First-principles data

Compound  Space group  System  Functional  Remark  Maximum zone-center phonon frequency (no LO-TO splitting) [cm^-1]
GdBi2O4Cl  P4/mmm  -1% biaxial strain parallel to (001)  PBEsol  without LO-TO splitting  534